Calculated properties

When the band of the O-H stretch of OH bonded to Si and Sn (one mode per cell) at the reacting site before the step Sn-O-H* + HfCl4 → Sn-O-HfCl3* + HCl (earlier: SnCl4 binds at O-H and loses Cl as HCl, then H2O replaces the grafted group's Cl with OH, releasing HCl (three times)) on SiO2(101) (α-cristobalite, 4.9 single silanols/nm²) (cell covering 1.6 square nanometres) is calculated with PBEsol (remark: not checked against measurements; rough, from few k-points), the in-plane infrared intensity Ix + Iy per cell is 160 km/mol.